{"compound": "ordered MgIn0.75Ga0.25", "space_group": "P4/mmm", "method": "TPSS", "calculated bandgap energy [eV]": 0.0}
{"compound": "Sc5Hf3N8", "space_group": "R-3m", "method": "N12", "calculated bandgap energy [eV]": 0.0}
{"compound": "wurtzite indium(III) antimonide", "space_group": "P6_3mc", "system": "uniaxially strained by +1.2% along [0001]", "expt.": "unstrained InSb (zincblende, F-43m): band gap = 0.18 eV (298 K)", "method": "hybrid DFT (HSE06)", "calculated bandgap energy [eV]": 0.3}
{"compound": "SnSe (tin(II) selenide)", "space_group": "I4/m", "expt.": "SnSe (orthorhombic distorted rock salt): band gap = 0.9 eV (300 K, indirect)", "method": "DFT (r2SCAN)", "calculated bandgap energy [eV]": 1.3}
{"compound": "Ag2CdSiSe2Te2", "space_group": "Fmm2", "system": "(001) plane strained biaxially by +2%, remaining dimensions unchanged", "method": "hybrid DFT (HSE06)", "calculated bandgap energy [eV]": 0.8}
{"compound": "LiAgC2N2", "space_group": "R-3m", "method": "DFT (LDA)", "calculated bandgap energy [eV]": 1.3}
{"compound": "Nb4Mo3Ir2", "space_group": "P-3m1", "method": "r2SCAN+rVV10", "calculated bandgap energy [eV]": 0.0}
{"compound": "Nb3C2", "space_group": "Cmcm", "method": "DFT (PBEsol)", "calculated bandgap energy [eV]": 0.0}
{"compound": "CaYCo2Si", "space_group": "Imm2", "system": "on the lattice of CaYCo2Ga", "method": "DFT (PBEsol)", "calculated bandgap energy [eV]": 0.0}
{"compound": "SrPdFeBi2", "space_group": "F222", "method": "DFT (PBEsol)", "calculated bandgap energy [eV]": 0.0}
{"compound": "NiPtAgCuTi4", "space_group": "Pmm2", "method": "SOGGA", "calculated bandgap energy [eV]": 0.0}
{"compound": "C51H33Cl3O4S4", "space_group": "P1", "method": "GW (G0W0@PBEsol)", "calculated bandgap energy [eV]": 4.6}
{"compound": "ordered LaAuAl0.5In0.5Ga2", "space_group": "Pmm2", "method": "HISS+SOC", "calculated bandgap energy [eV]": 0.0}
{"compound": "Al4GaN4As", "space_group": "I-4m2", "system": "uniaxially strained by +3% along [001]", "method": "MVS", "calculated bandgap energy [eV]": 0.0}
{"compound": "half-Heusler MgCuSb", "space_group": "F-43m", "system": "-1.5% biaxial strain in the (001) plane", "method": "LAK", "calculated bandgap energy [eV]": 0.0}
{"compound": "Ta3VCrN5", "space_group": "R3m", "method": "DFT (r2SCAN)", "calculated bandgap energy [eV]": 0.0}
{"compound": "MgSn3O4", "space_group": "P4mm", "method": "hybrid DFT (HSE06)", "calculated bandgap energy [eV]": 0.9}
{"compound": "IrTe6Br3", "space_group": "R-3c", "system": "+1.5% [0001] uniaxial strain, lateral dimensions fixed", "method": "rev-vdW-DF2", "calculated bandgap energy [eV]": 0.9}
{"compound": "As", "space_group": "Imma", "expt.": "As (grey amorphous): band gap = 1.2 eV (300 K)", "method": "HSE12", "calculated bandgap energy [eV]": 0.0}
{"compound": "ordered W0.25Mo0.75S0.5Se1.5", "space_group": "P-6m2", "method": "HSE06+D3(BJ)", "calculated bandgap energy [eV]": 0.9}
{"compound": "Ti2Co4AlIr", "space_group": "P4/mmm", "method": "DFT (PBEsol)", "calculated bandgap energy [eV]": 0.0}
{"compound": "Pt4SiGe3", "space_group": "R3m", "system": "on the lattice of Sn4SiGe3", "method": "SCAN", "remark": "doubtful: a control may not isolate what it is meant to, or may not be quite as described", "calculated bandgap energy [eV]": 0.0}
{"compound": "C6H2B2Cl2Se4", "space_group": "P-1", "method": "HSE06+D3(BJ)", "calculated bandgap energy [eV]": 3.9}
{"compound": "ordered CdS0.5Se0.5", "space_group": "R3m", "method": "HISS+SOC", "calculated bandgap energy [eV]": 0.9}
{"compound": "LaAg3Sb2", "space_group": "P-3m1", "system": "+3.38% shear strain between [1-100] and [11-20]", "method": "SCAN0", "calculated bandgap energy [eV]": 0.9}
{"compound": "tetragonal YBa2Cu3O6", "space_group": "P4/mmm", "expt.": "optical gap = 1.5 eV (single crystal, 300 K, approximate absorption edge, reflectance-derived optical conductivity)", "method": "DFT (PBEsol)", "calculated bandgap energy [eV]": 0.0}
{"compound": "SrTiO3 (strontium titanium oxide)", "space_group": "P4mm", "system": "fixed BaTiO3 cell", "expt.": "unstrained SrTiO3 (perovskite): band gap = 3.2 eV (approximate value)", "method": "hybrid DFT (HSE06)", "calculated bandgap energy [eV]": 3.4}
{"compound": "Pb4O2TeSe", "space_group": "Amm2", "method": "WC", "calculated bandgap energy [eV]": 0.4}
{"compound": "Ba2TlPCl2", "space_group": "P-6m2", "system": "uniaxially strained by -2.25% along [1-100]", "method": "GLLB-SC", "calculated bandgap energy [eV]": 1.9}
{"compound": "MgAg2SiTeSe3", "space_group": "Cc", "method": "TASK", "calculated bandgap energy [eV]": 0.0}
{"compound": "1:2 ordered perovskite barium cobalt niobate", "system": "applied [0001]–[11-20] shear of +2.25%", "method": "GAM", "calculated bandgap energy [eV]": 0.0}
{"compound": "RbScHf2O6", "space_group": "P4/mmm", "method": "DFT (r2SCAN)", "calculated bandgap energy [eV]": 1.8}